HgAuGe8 (C222, no. 21)
functional: DFT-PBE
remark: doubtful
density of states at the Fermi level: 0.337 states/eV per atom

AlGaNP (Pmm2, no. 25)
functional: TPSS
density of states at the Fermi level: 0.029 states/eV per atom

HfSeTe (P3m1), at 2 GPa
functional: DFT (LDA)
density of states at the Fermi level: 0.287 states/eV per atom
mean Fermi speed: 4.398 10⁵ m/s

LiVSe2 (R-3m)
functional: DFT-r2SCAN
density of states at the Fermi level: 0.186 states/eV per atom
mean Fermi speed: 0.930 10⁵ m/s
spin polarisation near the Fermi level: 100 %
largest on-site spin moment: 1.827 μ_B

ZrCs2F4Br2 (P4/mmm, no. 123), ε_[001] = +2%, uniaxial
functional: DFT-PBEsol
remark: doubtful
density of states at the Fermi level: 0.386 states/eV per atom

AlIn2Te2S2 (P3m1, no. 156), under an applied pressure of 4.5 GPa
functional: optB88-vdW
density of states at the Fermi level: 0.460 states/eV per atom

Zn3CuO4 (P3m1, no. 156)
functional: PBE+D3
density of states at the Fermi level: 0.415 states/eV per atom
spin polarisation near the Fermi level: -43.69 %
largest on-site spin moment: 0.235 μ_B

Bi2SbS3 (P-3m1)
functional: DFT-PBE
remark: doubtful
density of states at the Fermi level: 0.595 states/eV per atom

Ti2S3O (Amm2), -1.6% uniaxial strain along [010]
functional: DFT-r2SCAN
density of states at the Fermi level: 0.065 states/eV per atom

TiTa (Pm-3m)
functional: DFT-r2SCAN
density of states at the Fermi level: 2.071 states/eV per atom
mean Fermi speed: 3.672 10⁵ m/s
energy per atom referenced to the P3m1 structure: -23.35 meV atom⁻¹

4H-copper (P63/mmc, no. 194), ε_[11-20] = +1.5%, uniaxial
functional: DFT-r2SCAN
density of states at the Fermi level: 0.295 states/eV per atom
mean Fermi speed: 10.16 10⁵ m/s
energy difference ΔE with respect to the unstrained lattice: 0.992 meV atom⁻¹
uniaxial tensile stress (negative in compression): 1.904 GPa

NiPtSi (F-43m, no. 216)
functional: DFT-PBE
density of states at the Fermi level: 0.616 states/eV per atom
mean Fermi speed: 6.657 10⁵ m/s

Bi2Ag (Cmcm, no. 63)
functional: RPBE
remark: doubtful
density of states at the Fermi level: 0.433 states/eV per atom

MoCrCN (P3m1, no. 156), +1% isotropic strain within the (0001) plane
functional: DFT-PBEsol
density of states at the Fermi level: 0.736 states/eV per atom
mean Fermi speed: 2.198 10⁵ m/s
spin polarisation near the Fermi level: 47.65 %
largest on-site spin moment: 0.758 μ_B
energy difference ΔE with respect to the unstrained lattice: 1.307 meV atom⁻¹
mean biaxial stress (tension positive): 1.804 GPa

TaSiC2 (P63mc), at 6 GPa
functional: DFT-r2SCAN
density of states at the Fermi level: 0.339 states/eV per atom

NbLuC2 (R-3m, no. 166)
functional: DFT-PBEsol
density of states at the Fermi level: 0.167 states/eV per atom
mean Fermi speed: 5.214 10⁵ m/s